First-principles data

compound, space group, functional, remark, E_f [eV per atom]
trigonal TiMo3CN3, "P3m1, trigonal", AM05, doubtful: it includes the strain energy of another functional's geometry, -0.72
Mn2AlSi2, P-3m1, PBEsol, not the ground state, -0.23
tetragonal Zn3AlO4, "I-42m, tetragonal", LDA, -, -1.93
monoclinic CsRbCdMg2O4, "Cm, monoclinic", AM05, doubtful: it includes the strain energy of another functional's geometry, -1.66
Ta3Nb5Pt2, Amm2, MACE-MPA-0 (machine-learned potential), -, -0.24
MgIn2Se4, I-4, vdW-DF3-opt2, -, -0.73
Al5P3Sb2, R3m, HSE06, -, -0.47
monoclinic InGaSe2, "Cc, monoclinic", PBEsol, -, -0.43
rhombohedral Ga4NAs2P, "R3m, rhombohedral", MS-B86bl, -, -0.15
MgHg3S4, P3m1, PBEsol, -, -0.48
monoclinic Ga2Al4PNAs4, "Cm, monoclinic", PBEsol, -, -0.42
chalcopyrite MgSiAs2, "I-42d, tetragonal", PBEsol, -, -0.29